* alpha-silicon nitride, Al interstitial, at the chemical-potential limit giving the lowest formation energy, Δμ(Al) = -1.03 eV (elemental reference): r²SCAN with HSE06 band edges (remark: a lower state may be missing; an unsure finite-size correction; not checked against measurements) formation energy at the VBM for charge state -5 31.09 eV
* Mg3CdTe4 [P-43m], Pd substitutional on Mg, ordered alloy, at the chemical-potential limit that minimizes the defect formation energy, μ_Pd = -0.45 eV and μ_Mg = -1.76 eV referenced to the elements: r²SCAN+rVV10 with HSE06 band edges (remark: an unsure finite-size correction; not checked against measurements) formation energy at the VBM for charge state +3 1.87 eV
* Ga3AlP4 [P-43m], Mo interstitial, chemically ordered alloy, growth conditions giving the lowest formation energy, Δμ(Mo) = -0.47 eV with respect to elemental Mo: r²SCAN with HSE06 band edges (remark: a lower state may be missing; an unsure finite-size correction; not checked against measurements) formation energy at the VBM for charge state +3 2.43 eV
* Ge4SeS3 [P-1], interstitial Cu, an ordered alloy, in the growth that favours it most, with chemical potentials relative to the elements of -0.37 eV for Cu: r²SCAN+rVV10 with HSE06 band edges (remark: a lower state may be missing; not checked against measurements) formation energy at the VBM for charge state +3 1.11 eV, formation energy at the VBM for charge state +1 0.35 eV, formation energy at the VBM for charge state 0 1.59 eV, formation energy at the VBM for charge state -1 2.56 eV, formation energy with the Fermi level at midgap 1.16 eV
* silicon carbodiimide nitride [Aea2], Ta interstitial, with Δμ_Ta = -3.38 eV relative to the elemental phase: r²SCAN with HSE06 band edges + a polaron self-interaction correction (remark: a lower state may be missing; the host itself is unstable; the chemical potentials are unsure; not checked against measurements) formation energy at the VBM for charge state 0 5.52 eV, formation energy with the Fermi level at midgap 5.52 eV
* BiSbTe3 [P2/m], Ru interstitial, chemically ordered alloy, growth conditions giving the lowest formation energy, Δμ(Ru) = -0.92 eV with respect to elemental Ru: r²SCAN+rVV10 with HSE06 band edges (remark: an unsure finite-size correction; a lower state may be missing; not checked against measurements) formation energy at the VBM for charge state +2 1.88 eV, formation energy at the VBM for charge state +1 2.19 eV, formation energy at the VBM for charge state 0 2.61 eV, formation energy at the VBM for charge state -1 3.17 eV, formation energy at the VBM for charge state -2 3.47 eV, formation energy with the Fermi level at midgap 2.48 eV
* Zn4SeS3 [P-43m], Sc on Zn's site, an ordered alloy, in the growth that favours it most, with chemical potentials relative to the elements of -2.56 eV for Sc and 0 eV for Zn: r²SCAN with HSE06 band edges + a polaron self-interaction correction (remark: not checked against measurements) formation energy at the VBM for charge state 0 1.74 eV
* InAl3P4 [P-43m], C substitutional on P, ordered alloy, at the chemical-potential limit that minimizes the defect formation energy, μ_C = 0 eV and μ_P = -0.76 eV referenced to the elements: r²SCAN with HSE06 band edges (remark: not checked against measurements) formation energy at the VBM for charge state -1 2.79 eV, formation energy with the Fermi level at midgap 1.59 eV
* indium antimonide, Sc substitutional on In, under the most favourable growth conditions for the dopant, Δμ_Sc = -2.27 eV and Δμ_In = -0.41 eV relative to the elemental phases: r²SCAN+rVV10 with HSE06 band edges (remark: an unsure finite-size correction; not checked against measurements) formation energy at the VBM for charge state 0 1.27 eV, formation energy with the Fermi level at midgap 1.27 eV
* Al8SbAs7 [F-43m], Si substitutional on As, at the 4b lattice site of an ordered alloy, with 4 aluminum neighbours averaging 2.48 Å from the site, grown to favour this defect most, with silicon at a chemical potential of 0 eV and arsenic at -1.25 eV, taking the pure elements as zero: r²SCAN with HSE06 band edges (remark: not checked against measurements) formation energy at the VBM for charge state -1 1.52 eV, formation energy with the Fermi level at midgap 0.69 eV
* zircon (ZrSiO4), Ca substitutional on Si, under the most favourable growth conditions for the dopant, Δμ_Ca = -5.95 eV and Δμ_Si = -7.11 eV relative to the elemental phases: r²SCAN with HSE06 band edges (remark: not converged with the cell's size; an unsure finite-size correction; not checked against measurements) formation energy at the VBM for charge state +4 2.50 eV
* MgZn3Se4 [P-43m], interstitial Al, an ordered alloy, with the pure elements as reservoirs: DFT-HSE06 (remark: a lower state may be missing; the guest may have taken a host atom's site; not checked against measurements) formation energy at the VBM for charge state +1 0.96 eV
* GaAl3P4 [P-43m], As substitutional on Ga, ordered alloy, at the chemical-potential limit that minimizes the defect formation energy, μ_As = 0 eV and μ_Ga = -1.05 eV referenced to the elements: r²SCAN with HSE06 band edges (remark: not checked against measurements) formation energy at the VBM for charge state +2 -0.47 eV, formation energy at the VBM for charge state +1 0.33 eV, formation energy at the VBM for charge state 0 1.63 eV, formation energy at the VBM for charge state -1 4.03 eV, formation energy at the VBM for charge state -2 6.56 eV, formation energy with the Fermi level at midgap 1.48 eV
* ScAl7N8 [Cm], Ir substitutional on Al, ordered alloy, Wyckoff position 2a, neighbors: 4 N, mean distance 1.91 Å, optimal growth conditions for incorporation on this site, element-referenced chemical potentials Ir: 0 eV, Al: -2.23 eV: r²SCAN with HSE06 band edges (remark: the host itself is unstable; the chemical potentials are unsure; an unsure finite-size correction; not checked against measurements) formation energy at the VBM for charge state +3 0.54 eV, formation energy at the VBM for charge state -3 16.79 eV, formation energy at the VBM for charge state -4 22.00 eV
* baddeleyite-type hafnia, B interstitial, at the chemical-potential limit giving the lowest formation energy, Δμ(B) = -0.17 eV (elemental reference): r²SCAN with HSE06 band edges (remark: a lower state may be missing; not checked against measurements) formation energy at the VBM for charge state -3 18.80 eV
* galena (lead(II) sulfide), P substitutional on S, under the most favourable growth conditions for the dopant, Δμ_P = -0.04 eV and Δμ_S = -1.31 eV relative to the elemental phases: r²SCAN+rVV10 with HSE06 band edges + a hydrogenic model with r²SCAN's band mass (remark: not checked against measurements) formation energy at the VBM for charge state 0 0.65 eV
* Ga7AlAs8 [F-43m], W substitutional on Al, ordered alloy, at the chemical-potential limit that minimizes the defect formation energy, μ_W = 0 eV and μ_Al = -1.09 eV referenced to the elements: r²SCAN with HSE06 band edges (remark: the defect may not keep this charge in a larger cell; not checked against measurements) formation energy at the VBM for charge state -2 6.20 eV
* C-type lanthana, Ta interstitial, at the chemical-potential limit giving the lowest formation energy, Δμ(Ta) = 0 eV (elemental reference): r²SCAN with HSE06 band edges (remark: a lower state may be missing; an unsure finite-size correction; not checked against measurements) formation energy at the VBM for charge state +5 -12.75 eV, formation energy at the VBM for charge state +4 -9.64 eV, formation energy with the Fermi level at midgap -0.44 eV
* c-boron nitride, Se substitutional on N, under the most favourable growth conditions for the dopant, Δμ_Se = -0.11 eV and Δμ_N = -2.26 eV relative to the elemental phases: r²SCAN with HSE06 band edges (remark: not converged with the cell's size; not checked against measurements) formation energy at the VBM for charge state +1 4.28 eV, formation energy with the Fermi level at midgap 7.17 eV
* rhombohedral BTO, Ru substitutional on Ti, using elemental reference phases for the atomic chemical potentials: DFT-HSE06 (remark: a hybrid suits this metal reservoir poorly; not checked against measurements) formation energy at the VBM for charge state 0 6.83 eV, formation energy at the VBM for charge state -1 9.29 eV, formation energy at the VBM for charge state -2 12.13 eV
* wurtzite CdSe [P63mc], Bi on Se's site, in the growth that favours it most, with chemical potentials relative to the elements of 0 eV for Bi and -1.45 eV for Se: r²SCAN+rVV10 with HSE06 band edges (remark: the defect may not keep this charge in a larger cell; an unsure finite-size correction; not checked against measurements) formation energy at the VBM for charge state +4 0.54 eV
* GaAl7N8 [Cm], interstitial Ni, an ordered alloy, in the growth that favours it most, with chemical potentials relative to the elements of -0.66 eV for Ni: r²SCAN with HSE06 band edges (remark: a lower state may be missing; not checked against measurements) formation energy at the VBM for charge state -3 22.01 eV
* tungsten(VI) oxide [P21/c], Pd interstitial, at the chemical-potential limit giving the lowest formation energy, Δμ(Pd) = 0 eV (elemental reference): r²SCAN with HSE06 band edges (remark: a lower state may be missing; the defect may not keep this charge in a larger cell; not checked against measurements) formation energy at the VBM for charge state -1 5.80 eV
* zinc-blende CdTe [F-43m], Ni on Cd's site, in the growth that favours it most, with chemical potentials relative to the elements of -0.01 eV for Ni and -0.63 eV for Cd: r²SCAN+rVV10 with HSE06 band edges (remark: the defect may not keep this charge in a larger cell; not checked against measurements) formation energy at the VBM for charge state +1 0.98 eV